Simulation summary

Calculations on tetragonal PrSF (space group P4/nmm) with PBEsol yield a unit-cell edge length a of 3.882 angstrom and a c-axis length of 6.893 angstrom. Experimentally, it has a = 3.94 Å (PbFCl type, X-ray powder diffraction).